compound & symmetry & case & method & total magnetic moment per atom [μB per atom] \\
\hline
Y$_{2}$FeC$_{2}$ & C2/m, #12 & spins alternating (100) planes & LDA & 0.0 \\